Q: What does r2SCAN meta-GGA give for CsRb2PaO4 (cesium rubidium protactinium oxide) in C2/m, monoclinic?
A: The C46 is -0.4 GPa.

Task: estimate the r2SCAN meta-GGA result for V4CAs2 in Pbam, orthorhombic.
Answer: C11 360 GPa, C12 131 GPa, C13 105 GPa, C22 278 GPa, C23 63.9 GPa and C33 223 GPa

Task: estimate the r2SCAN meta-GGA result for intermetallic Ti2Au2Ga in Cmmm, orthorhombic (remark: elastically unstable).
Answer: C44 -23.1 GPa, C55 37.3 GPa and C66 65.0 GPa

Task: estimate the r2SCAN meta-GGA result for intermetallic Sr2AgSn2 in C2/m, monoclinic.
Answer: C46 3.0 GPa

Q: What does r2SCAN+rVV10 give for C28H22Ag2Cl2O8 in P-1, triclinic?
A: The C11 is 25.1 GPa, the C12 is 12.3 GPa, the C13 is 13.4 GPa, the C22 is 21.9 GPa, the C23 is 13.1 GPa and the C33 is 25.8 GPa.

Task: estimate the r2SCAN+rVV10 result for Y2TeSe in R3m, rhombohedral.
Answer: C11 121 GPa, C12 41.5 GPa, C13 58.8 GPa, C33 130 GPa, C44 61.2 GPa and C14 -12.2 GPa

Q: What does r2SCAN meta-GGA give for intermetallic MgPtAl3 in P2_1/m, monoclinic?
A: The C11 is 139 GPa, the C12 is 78.3 GPa, the C13 is 74.3 GPa, the C22 is 72.9 GPa, the C23 is 83.3 GPa and the C33 is 141 GPa.

Task: estimate the r2SCAN+rVV10 result for BaIn2P2 (barium indium phosphide) in P2_1/m, monoclinic.
Answer: C46 1.7 GPa

Q: What does r2SCAN meta-GGA give for CrMn2Fe in P4/mmm?
A: The C11 is 229 GPa, the C12 is -3.2 GPa, the C13 is 78.2 GPa, the C33 is 238 GPa, the C44 is 128 GPa and the C66 is 67.9 GPa.

Task: estimate the r2SCAN+rVV10 result for Cs2CeCl6 (cesium cerium chloride) in P-3m1, trigonal.
Answer: C11 32.5 GPa, C12 12.3 GPa, C13 10.6 GPa, C33 29.0 GPa, C44 8.4 GPa and C14 0.0 GPa

Task: estimate the r2SCAN meta-GGA result for V11CrB8 in P2/m.
Answer: C46 0.0 GPa

Task: estimate the r2SCAN meta-GGA result for Gd2Ge2O7 in P-1, triclinic.
Answer: C44 24.2 GPa, C55 45.7 GPa, C66 38.7 GPa, C14 -7.8 GPa, C15 12.6 GPa and C16 10.8 GPa

Q: What does r2SCAN+rVV10 give for TiTaTe4 (titanium tantalum telluride) in C2/m, monoclinic?
A: The C44 is 28.3 GPa, the C55 is 19.2 GPa, the C66 is 23.9 GPa, the C15 is -3.6 GPa, the C25 is -6.8 GPa and the C35 is -15.4 GPa.

Q: What does r2SCAN+rVV10 give for C12H12BiBr3N2 in P-1, triclinic?
A: The C24 is -2.7 GPa, the C25 is -1.8 GPa, the C26 is 20.5 GPa, the C34 is -0.1 GPa, the C35 is 0.5 GPa and the C36 is -2.6 GPa.

Task: estimate the r2SCAN meta-GGA result for BaSc2O4 (barium scandium oxide) in Cmcm, orthorhombic.
Answer: C11 284 GPa, C12 68.8 GPa, C13 73.0 GPa, C22 227 GPa, C23 126 GPa and C33 254 GPa

Task: estimate the r2SCAN meta-GGA result for SrAg5Ge2 (strontium silver germanide) in Immm, orthorhombic.
Answer: C44 7.6 GPa, C55 31.0 GPa and C66 26.6 GPa